Simulation summary

[r2SCAN+rVV10] monoclinic CaGa2Cl8 [C2/c]: closest Ga–Cl contact distance = 2.18 Å, closest Ca–Cl contact distance = 2.84 Å
[r2SCAN+rVV10] C12H8INO2 [Fdd2]: 11 component of the elastic stiffness tensor in Voigt notation = 15.1 GPa, 12 component of the elastic stiffness tensor in Voigt notation = 13.0 GPa, 13 component of the elastic stiffness tensor in Voigt notation = 3.9 GPa, 22 component of the elastic stiffness tensor in Voigt notation = 15.3 GPa, 23 component of the elastic stiffness tensor in Voigt notation = 2.3 GPa, 33 component of the elastic stiffness tensor in Voigt notation = 95.5 GPa